DFT results

NaMnZr2F11 in C2/m / r²SCAN+U / 3d orbital population per Mn atom (occupied states): 5.1 / VBM-referenced center of mass of the occupied Mn 3d partial DOS: -1.33 eV / 4d orbital population per Zr atom (occupied states): 1.5 / VBM-referenced center of mass of the occupied Zr 4d partial DOS: -5.28 eV / 2p orbital population per F atom (occupied states): 5.6 / VBM-referenced center of mass of the occupied F 2p partial DOS: -4.13 eV
triclinic ordered K0.5Li0.5NpCl4 in P-1, No. 2 / r²SCAN+rVV10 / net magnetization: 0.27 T
orthorhombic La3Zn2Ga in Cmmm, No. 65 / DFT-r2SCAN / 5d orbital population per La atom (occupied states): 2.5 / centroid of the occupied La 5d PDOS (E_F = 0): -1.61 eV / 4f orbital population per La atom (occupied states): 0.2 / centroid of the occupied La 4f PDOS (E_F = 0): -0.92 eV / 3d orbital population per Zn atom (occupied states): 9.9 / centroid of the occupied Zn 3d PDOS (E_F = 0): -7.17 eV
monoclinic C20H28MnNa2O26 in C2/m, No. 12 / r²SCAN+U+rVV10 / elastic stiffness C11: 18.9 GPa / elastic stiffness C12: 6.9 GPa / elastic stiffness C13: 12.2 GPa / elastic stiffness C22: 86.5 GPa / elastic stiffness C23: 16.1 GPa / elastic stiffness C33: 40.7 GPa
monoclinic BaNiReO6 in C2, No. 5 / r²SCAN+U shifted to the HSE06 gap / n (λ = 589 nm, E at 21° to c): 2.18 / refractive index for 589 nm light polarised at an angle of 23° to the a-axis: 2.46 / index of refraction along b at a wavelength of 589 nm: 2.48
monoclinic Sc2Cr4Cu3C3 in C2/c, No. 15 / DFT-r2SCAN / first-neighbor distance r(Cr–C): 1.93 Å / first-neighbor distance r(Sc–C): 2.28 Å / Cu–Cu nearest-neighbor distance: 2.55 Å
CrNbI6 in Cm / r²SCAN+U+rVV10 / mean atomic volume: 36.4 Å³ per atom
hexagonal Sc6Zr2Ag in P-62m, No. 189 / DFT-r2SCAN / net magnetization: 0.077 T / spin polarisation P(E_F): 12 %
Ba2Zn3AlGe4 in P-4m2 / DFT-r2SCAN / reflectance at 450 nm: 55 % / reflectance at 550 nm: 50 % / reflectance at 633 nm: 50 % / reflectance at 650 nm: 49 %
monoclinic Li2PbGeSe4 in Cm, No. 8 / r²SCAN shifted to the HSE06 gap / n(0): 2.70 / high-frequency dielectric constant ε_∞: 7.30 / refractive index at 589 nm: 3.02 / zero-frequency electronic birefringence Δn(0): 0.085 / Δn(589 nm): 0.157 / direct absorption edge (α = 1 μm⁻¹): 2.70 eV
Li10B14O25Cl2 in F23 / DFT-r2SCAN / elastic stiffness C11: 200 GPa / elastic stiffness C12: 60.2 GPa / elastic stiffness C44: 89.3 GPa
triclinic Li2Ni3O6 in P-1, No. 2 / r²SCAN+U / mean atomic volume: 9.1 Å³ per atom
triclinic C9H17NO2 in P-1, No. 2 / r²SCAN+rVV10 / m*_h (20° off [1−10]): 5.2 m_e / effective mass of holes at 19° to the b-axis: 11 m_e
Fe3Ni8 in C2/m / DFT-r2SCAN / mean Bader effective charge Q_B of Fe: 0.47 e / mean Bader effective charge Q_B of Ni: -0.17 e
triclinic In4Sn3O12 in P1, No. 1 / DFT-r2SCAN / elastic stiffness C44: 72.1 GPa / elastic stiffness C55: 88.0 GPa / elastic stiffness C66: 82.3 GPa / elastic stiffness C14: -10.4 GPa / elastic stiffness C15: 16.1 GPa / elastic stiffness C16: -4.3 GPa
monoclinic C13H14BrNO in P2_1, No. 4 / r²SCAN+rVV10 shifted to the HSE06 gap / index of refraction along b at a wavelength of 589 nm: 1.61 / refractive index nearly perpendicular to (100) at a wavelength of 589 nm: 1.81 / n (λ = 589 nm, E at 6° to c): 1.96